MgPtIn4 (I4/mcm) by r²SCAN → spectral width of the hyperbolic regime 0.00 eV, mean imaginary part of the interband dielectric function from 800 to 2500 nm 42
BiLa<sub>4</sub>N<sub>2</sub>Sb<sub>2</sub> (C2/m, no. 12) by r2SCAN+rVV10 → per-atom electron population of the occupied La(5d) states 1.8, barycentre of the filled part of the La 5d band referenced to the Fermi energy -2.53 eV, per-atom electron population of the occupied La(4f) states 0.2, barycentre of the filled part of the La 4f band referenced to the Fermi energy -1.66 eV, per-atom electron population of the occupied Bi(6s) states 1.7, barycentre of the filled part of the Bi 6s band referenced to the Fermi energy -10.55 eV
AuGaNi (Cmcm, no. 63) by r²SCAN → principal EFG component V<sub>zz</sub> at the Ni site -1.90 ×10²¹ V/m², η<sub>Q</sub>(Ni) 0.80, magnitude of the Ni quadrupole coupling constant 7.46 MHz, highest ν<sub>NQR</sub>(Ni) 4.11 MHz, principal EFG component V<sub>zz</sub> at the Ga site -6.37 ×10²¹ V/m², η<sub>Q</sub>(Ga) 1
TaV2Mo8 (C2/m) by r²SCAN → Ta 5d projected DOS at the Fermi level (states/eV per Ta atom) 0.38, V 3d projected DOS at the Fermi level (states/eV per V atom) 0.64, Mo 4d projected DOS at the Fermi level (states/eV per Mo atom) 0.36
C11H9N3O2 (P21) by r2SCAN+rVV10 → average electron effective mass 17.00 m0
orthorhombic ordered Ba0.5Ca0.5O (Pnma) by r²SCAN → energy separation between the two highest valence bands 0.00 eV
NiRh<sub>4</sub>Sc<sub>5</sub> (P4/mmm, no. 123) by r²SCAN → reflectance dip wavelength 440 nm, reflectance at the dip minimum 29 %
AsAuLa (P3m1, no. 156) by r²SCAN → B<sub>0</sub> 87 GPa
Ru<sub>2</sub>SnTi (P4/mmm, no. 123), 119Sn Mössbauer spectrum by r²SCAN → δ<sub>IS</sub> (Sn, rel. to CaSnO<sub>3</sub> or SnO<sub>2</sub>) 1.16 mm/s, Sn Mössbauer ΔE<sub>Q</sub> -0.66 mm/s, principal EFG component V<sub>zz</sub> at the Sn site 7.92 ×10²¹ V/m², η<sub>Q</sub>(Sn) 0.00
K2Sn2O3 (I213) by r²SCAN → average atomic basin volume of potassium from Bader analysis 19.8 Å³, average atomic basin volume of tin from Bader analysis 28.1 Å³, average atomic basin volume of oxygen from Bader analysis 16.8 Å³
Sc4Ru2PdGa (R-3m) by r²SCAN → bulk resistivity times mean free path along the axis where the product is largest 21.0 ×10⁻¹⁶ Ω m²
Ba<sub>2</sub>C<sub>6</sub>CaN<sub>6</sub>O<sub>6</sub> (R-3, no. 148) by r²SCAN → per-atom electron population of the occupied N(2p) states 3.9, centroid of the occupied N 2p PDOS (E<sub>VBM</sub> = 0) -2.87 eV